## double perovskite Ca2FeOsO6 (P21/c)
r²SCAN+U results
total magnetic moment per atom: 0.2 μB/atom

## Cu15Y5Ba10O34 (No. 2)
r2SCAN meta-GGA results
total magnetic moment per atom: 0.0 μB/atom

## VSn2KCl8 (No. 2)
r²SCAN+U+rVV10 results
total magnetic moment per atom: 0.2 μB/atom

## Rh6La2P (No. 225)
r2SCAN meta-GGA results
total magnetic moment per atom: 0.1 μB/atom

## RhCoY2 (No. 123)
r2SCAN meta-GGA results
total magnetic moment per atom: 0.0 μB/atom

## Hf2Fe3Pt (P63/mmc)
r2SCAN meta-GGA results
total magnetic moment per atom: 0.0 μB/atom

## Ni2Co (No. 164)
r2SCAN meta-GGA results
total magnetic moment per atom: 1.1 μB/atom

## Ni2Y7Se2 (No. 44)
r2SCAN meta-GGA results
total magnetic moment per atom: 0.1 μB/atom